DFT results

crystal & space group & method & remark & formation energy [eV/atom] & lab value \\
\hline
Sn2Cu & Fm-3m & PET-MAD-S 1.6 (machine-learned potential) & - & 0.09 & - \\
MgPb3S4 & Cmmm & MACE-MPA-0 (machine-learned potential) & - & -0.69 & - \\
AlAgIrNb & P42/mmc & PBEsol & - & -0.19 & - \\
LiNGeO & R-3 & vdW-DF-C09 & doubtful: it includes the strain energy of another functional's geometry & -0.61 & - \\
TiRu2HfN2 & Pm & SevenNet-l3i5 (machine-learned potential) & - & -0.66 & - \\
Ta2NiCo6Si2 & P3m1 & r2SCAN+rVV10 & - & -0.11 & - \\
TaZr4N4 & I4/m & r2SCAN & - & -1.71 & - \\
Ti5Mo4Fe & P4/mmm & MS1 & doubtful: it includes the strain energy of another functional's geometry & -0.08 & - \\
tantalum(V) oxide (Ta2O5) & Cmmm & PBEsol & - & -2.90 & Ta2O5 (phase not stated): formation enthalpy -2047 kJ/mol (298 K) \\
SnAlPt2Ca & P4/nmm & AM05 & - & -0.80 & - \\
YLaBa8O10 & P4 & PBEsol & - & -2.69 & - \\
NbHf2Se6 & C2/m & MACE-MPA-0 (machine-learned potential) & doubtful: it includes the strain energy of another functional's geometry & -1.14 & - \\
In2AuNi2 & P3m1 & PBEsol & - & -0.17 & - \\
AlIn2NAs2 & P-3m1 & r2SCAN+D3(BJ) & doubtful: it includes the strain energy of another functional's geometry & 0.01 & - \\
Ni3Ti3Ge2Si & Imm2 & r2SCAN+rVV10 & doubtful: it includes the strain energy of another functional's geometry & -0.78 & - \\
Zn7CdS7Se & P3m1 & PBEsol & - & -0.75 & - \\